First-principles data

We ran DD-PBE0 on HSE06 geometries on the Hf_Al–Hf_Al complex in theta-Al2O3 (charge +1, spin 1/2, on the Al site with 6 O at a mean 1.93 Å and the Al site with 6 O at a mean 1.93 Å, about Cs symmetry, nucleus: Al with 4 O at 1.74 to 1.78 Å, 3.25 Å from the atom with the most spin, mean of 2 alike) and found that its quadrupole coupling eQVzz/h of ²⁷Al is 4.94 MHz and its net spin on the atom (in its Voronoi cell) is 0.002 electrons.
When Be on Al's site next to Hf on Al's site in wurtzite AlN (P63mc) (charge -1, spin 1/2, about C1 symmetry, nucleus: Al with 4 N at 1.87 to 1.90 Å, 3.35 Å from the atom with the most spin) is calculated with PBEsol on HSE06 geometries, the quadrupole coupling eQVzz/h of ²⁷Al is 2.23 MHz and the net spin on the atom (in its Voronoi cell) is 0.014 electrons.